wurtzite AlN (P63mc), Zr on Al's site next to interstitial H, charge +1, spin 1/2, about Cs symmetry, nucleus: Zr with 5 N at 2.04 to 2.90 Å and 1 H at 2.09 Å, part of the defect, 2.09 Å from the atom with the most spin | DD-PBE0 on HSE06 geometries (remark: this charge is never the stable one; the sign means little, as η is near 1) | quadrupole interaction constant eQV_zz/h for zirconium-91: -24.9 MHz
ordered Hf$_{0.5}$Zr$_{0.5}$O$_{2}$ (Pc, monoclinic), pair made of a hydrogen interstitial and a titanium atom occupying a hafnium lattice site, polar orthorhombic phase, Hf and Zr in alternate (001) planes, charge -3, spin 1, about C1 symmetry, nucleus: Zr with 7 O at 2.07 to 2.34 Å, 3.4 Å from the atom with the most spin | PBEsol on HSE06 geometries (remark: not checked against measurements) | quadrupole interaction constant eQV_zz/h for zirconium-91: 19.8 MHz
monoclinic ZrO2 (P21/c), Cl on O's site next to Sc on Zr's site, charge -1, spin 1/2, on the O site with 3 Zr at a mean 2.09 Å, about C1 symmetry, nucleus: Zr with 7 O at 2.03 to 2.30 Å, 4.0 Å from the atom with the most spin | PBEsol on HSE06 geometries (remark: not checked against measurements) | quadrupole interaction constant eQV_zz/h for zirconium-91: -27.6 MHz
zircon-type ZrSiO$_{4}$, pair made of a nitrogen atom occupying an oxygen lattice site and a lanthanum atom occupying a zirconium lattice site, charge 0, spin 1, about Cs symmetry, nucleus: Zr with 7 O at 2.05 to 2.30 Å and 1 N at 2.29 Å, 2.29 Å from the atom with the most spin | DD-PBE0 on HSE06 geometries (remark: the ground state is unsure) | quadrupole interaction constant eQV_zz/h for zirconium-91: -21.1 MHz | Voronoi spin population of the atom: -0.019 electrons
m-HfO$_{2}$, pair made of a zirconium atom occupying a hafnium lattice site and an indium atom occupying a hafnium lattice site, charge +1, spin 1, about C1 symmetry, nucleus: Zr with 7 O at 2.04 to 2.22 Å, part of the defect, 2.15 Å from the atom with the most spin | PBEsol on HSE06 geometries (remark: the sign means little, as η is near 1) | quadrupole interaction constant eQV_zz/h for zirconium-91: -6.20 MHz
cubic Y$_{2}$O$_{3}$ (Ia-3, cubic), pair made of a zirconium atom occupying an yttrium lattice site and a calcium atom occupying an yttrium lattice site, charge +1, spin 1/2, on the Y site with 6 O at a mean 2.28 Å and the Y site with 6 O at a mean 2.28 Å, about C1 symmetry, nucleus: Zr with 6 O at 2.07 to 2.22 Å, part of the defect, 5.59 Å from the atom with the most spin | DD-PBE0 on HSE06 geometries | quadrupole interaction constant eQV_zz/h for zirconium-91: 26.3 MHz | Voronoi spin population of the atom: 0.000 electrons